Computed values

With DFT (PBEsol), we obtain for polar orthorhombic (Pca21) ZrO2 with La on 12.5% of the cation sites and W on 6.25% of the cation sites (stress-free, one quasi-random Zr26La4W2O64 cell, uniform polarization reversal through the tetragonal structure) (remark: the same calculation in r2SCAN+rVV10 missed its lab check; probably an upper bound; the tetragonal structure is distorted; real films switch at far lower fields) a forward-switching intrinsic E$_{c}$, from the steepest gradient of the energy–polarization path of 7.7 MV/cm and an ideal coercive field from the steepest point of the switching energy profile, backward of 9.5 MV/cm.
With harmonic transition-state theory on rev-vdW-DF2, we obtain for the reaction Al(N(CH3)2)2(Cp)* → Al(N(CH3)2)(Cp)* + N(CH3)2* on Al/Cu-terminated θ-CuAl2(101) (remark: this method missed its lab check on barriers; the surface itself rearranges) a lg(k$_{fwd}$/s⁻¹) at 200 °C of 9.7, a lg(k$_{fwd}$/s⁻¹) at 300 °C of 10.4 and a lg(k$_{fwd}$/s⁻¹) at 400 °C of 10.9.
With HSE06 ΔSCF on r²SCAN geometries, we obtain for an O atom (neighbours Ga at 1.85 Å (which has 5 O), Ga at 1.85 Å (5 O), In at 2.07 Å (5 O); 3.45 Å from the defect) at interstitial H (charge -1; as H on metal; nearest metals In at 1.8 Å, Ga at 2.2 Å, Ga at 2.5 Å, Ga at 2.7 Å and In at 2.8 Å) in a-InGaZnO (In:Ga:Zn = 1:4:1) (remark: not checked against measurements; a learned potential made the glass; usually not the lowest form at this charge; includes a lasting rearrangement of the glass; without the cell's charged background, about 0.2 eV higher per unit of positive charge) an O 1s core-level shift (CLS) from the mean O binding energy in the pristine film of -0.13 eV.
With DFT-LDA, we obtain for P21/c-phase HfO$_{2}$ doped with magnesium (3.12% of cations), with oxygen vacancies on 1.56% of oxygen sites for charge compensation and on another 1.56% without compensation (relaxed lattice parameters and positions (zero stress), one Hf$_{31}$MgO$_{62}$ SQS, no configurational averaging) (remark: not checked against measurements) a shortest cell edge in the pseudocubic setting of 5.050 angstrom, an intermediate pseudocubic lattice parameter of 5.130 angstrom and a longest pseudocubic axis of 5.210 angstrom.
With r²SCAN+rVV10, we obtain for a 5-atom Fe cluster on bare CoSi2(111), ending in a Si-Co-Si trilayer (lowest heaped or upright form) a shortest Fe-Fe distance in the cluster of 2.28 angstrom, a distance to the nearest surface Si atom of 2.30 angstrom, a Bader net charge on the supported cluster (positive = electron-deficient) of 0.83 e, a sum of the Hirshfeld spin moments of the cluster atoms of 14.1 Bohr magnetons and an energy to detach the cluster from the support with its shape held frozen (positive if bound) of 13.49 eV.
Calculations on the reaction N-H* + N-Al(NH2)2* → (N)2Al(NH2)* + NH3 (condensation; following N-H* + AlMe3 → N-AlMe2* + CH4 and then N-AlMe2* + NH3 → N-AlMe(NH2)* + CH4 and then N-AlMe(NH2)* + NH3 → N-Al(NH2)2* + CH4; the grafted Al is bonded to one N and one NH2 of the surface) on AlN(10-10), with one NH2 on each top Al and one H on each top N (0.93 nm² cell) with RPBE//r²SCAN+rVV10 (remark: not checked against measurements; may be largely strain; the path ends above the lowest product, and the step's own rise may be far lower) yield an overall ΔE‡ including the desorption step (greatest rise from any state to any that follows it) of 1.73 eV.
Calculations on the aluminum–nitrogen complex ($\mathrm{Al_{Hf}}$–$\mathrm{N_{O}}$) in hafnium zirconate (HfZrO$_{4}$) (Pc) (polar orthorhombic phase, Hf and Zr in alternate (001) planes, charge +1, spin 1/2, on the O site with 2 Hf and 1 Zr at a mean 2.11 Å, about C1 symmetry, nucleus: O with 1 Al at 1.92 Å and 2 Zr at 2.05 to 2.14 Å, 2.66 Å from the atom with the most spin) with PBEsol on HSE06 geometries yield a ¹⁷O isotropic hyperfine coupling constant of -4.80 MHz, a ¹⁷O dipolar hyperfine coupling T (A∥ = a$_{iso}$ + 2T) of -3.92 MHz, a ¹⁷O quadrupole coupling constant of 1.52 MHz and an atomic spin population (Voronoi partitioning) of 0.024 electrons.
Calculations on the wet-etch step in which HF and H$_{3}$O⁺ in water jointly break the Ge-Si bond of the SiGe cluster model Ge(SiH$_{3}$)$_{2}$(OH)-SiH$_{3}$ (direct mechanism with no adduct intermediate, 3 additional explicit waters, preformed etchant complex at 1 mol/L) with r²SCAN-D4/SMD//B3LYP-D4 (remark: this method missed its lab check) yield a free energy of the pre-reaction complex with respect to the isolated reactants at 25 °C of 12.2 kJ/mol, a Gibbs free energy of the transition state (Ge–F formation, Ge–Si cleavage, 2 H transfers) relative to the separated reactants at 25 °C of 159.9 kJ/mol and a product-complex free energy at 25 °C, referenced to the free reactants of -4.4 kJ/mol.
Calculations on W-site Re impurity at the edge dislocation (b = 1/2⟨111⟩) in cubic wolfram (W) (Im-3m) (dislocation with b = 1/2⟨111⟩ lying along ⟨112⟩ in the (110) slip plane, defect–image distance 7.7 Å along the line) with r²SCAN on PBEsol geometries (remark: this method missed its lab check) yield an E$_{b}$ to the dislocation, positive if attractive of 0.53 eV.
With DFT (r2SCAN), we obtain for H-decorated In_Si near the (001) Si–Si$_{4}$O$_{5}$N$_{2}$ interface (z = 3.4 Å into Si, with z = 0 at interface 1) (remark: one site in one model; not checked against measurements) a H binding energy with respect to the isolated atom, Fermi energy at the valence-band edge of Si (positive if binding is favourable) of 2.55 eV, a H binding energy with respect to the isolated atom, Fermi energy at the centre of the Si band gap (positive if binding is favourable) of 2.17 eV and a binding energy E$_{b}$ with respect to a free H atom (E$_{F}$ at the Si CBM, E$_{b}$ > 0 if bound) of 1.79 eV.
Calculations on the reaction InI2* + F* + SiI4(g) → InI3* + SiFI3(g) at a top In atom (originally bonded to 3 O and 3 F) on F-terminated bixbyite In$_{2}$O$_{3}$(111) (3.4 F nm⁻²) (surface area of 1.78 nm² per cell) with ωB97M-V//r²SCAN+rVV10 (remark: not checked against measurements; a state may be metastable) yield a reaction energy of ligand uptake of -0.96 eV.
With LC-ωPBE-D3(BJ)/SMD//B3LYP-D4, we obtain for the aqueous cleavage of the Si-O bond of Si(CH3)(OH)2-OSiH3 (a cluster model of a low-k organosilicate) by two HF (3 further explicit waters, etchant at 1 mol/L, its parts already together, associative path) (remark: this method missed its lab check) a free energy of the pre-reaction complex with respect to the isolated reactants at 25 °C of 23.9 kJ/mol.